Simulation summary

TaNbS8 (space group P422, No. 89) by PET-OMat-S (machine-learned potential) -> volume 18.6 Å³ per atom